r2SCAN gives neutral Pd on the Ga site (PdGa) (4-fold site) in BaPtPd2Ga4 (space group R-3m, #166) (32-atom host supercell) an electronic DOS in a window of about ±0.4 eV centered on the Fermi energy of 0.354 states/eV per atom.
DD-r2SCANH predicts that Cl substituting for Se in KAcSeTe (space group R3m) (1 in 7) has a calculated widest gap in the density of states around EF of 2.610 eV, a total magnetic moment per cell of 1 μ_B and a maximum site-projected spin moment of 0.067 μ_B.
PBEsol predicts that In5Al2NP6 (space group Cm, #8) has a G_Hill of 36.92 GPa, an E_Hill of 95.63 GPa, a ν_VRH of 0.295 and a calculated Vickers hardness (empirical relation) of 5.575 GPa.
PBEsol predicts that Cd3ZnSTe2Se (space group Pm, #6) has an E_f of -0.43 eV/atom.
PBEsol predicts that Ti2MoCu (space group Fm-3m, #225) has a volume of 14.5 Å³ per atom.
HSE06 gives a (001)-oriented GdFeO3-type BiMnO3 surface (8.1 Å thick film) (remark: doubtful) an electron affinity of 4.11 eV.
LDA gives a (100)-oriented Pt2NiCu3 surface (space group C2/m, #12) (15.6 Å thick film) (remark: doubtful: it includes the strain energy of another functional's geometry) a surface formation energy of 2.41 J m-2.
r2SCAN+D3(BJ)-ATM gives the (001) surface of LaAuZn2 (space group Cmcm) (10.1 Å film) an electronic DOS in a window of about ±0.2 eV centered on the Fermi energy of 0.711 states/eV per atom.
HISS predicts that a (100)-oriented Zr2Sn surface (space group Pnma, #62) (8.9 Å thick film) has a vacuum work function of 3.61 eV.
SevenNet-0 (machine-learned potential) predicts that In substituting for Ga in Sr3Ga3Si2SbO14 (space group P321) (1 in 6) has an energy of substitution of 1.14 eV.
r2SCAN+D3(BJ) gives the (010) surface of Y2ScGaN4 (space group C2/m) (6.5 Å film) a surface formation energy of 2.13 J m-2.
vdW-DF-cx gives a (110)-oriented Mg3La4Y surface (space group P4/mmm, #123) (10.9 Å thick film) a vacuum work function of 2.21 eV.
rev-vdW-DF2 predicts that Al substituting for Ga in CoGaSn (space group F-43m) (1 in 8) has an electronic DOS in a window of about ±0.4 eV centered on the Fermi energy of 0.715 states/eV per atom.
r2SCAN predicts that CdO (space group Fm-3m) (remark: doubtful: so small a gap may close between the k-points) has a calculated band gap of 0.04 eV. In experiments on it, the optical gap is 2.1 eV (mostly optical data, may exceed electronic gap).
PBEsol gives La3Te2S (space group P-3m1, #164) an electronic DOS in a window of about ±0.4 eV centered on the Fermi energy of 0.634 states/eV per atom.
LDA gives Sr6TeS4Se (space group C2/m, #12) (remark: doubtful: it includes the strain energy of another functional's geometry) an excess enthalpy over a mechanical mixture of C2/m Sr6S5Se and C2/m Sr6Te5Se of 26.95 meV atom⁻¹.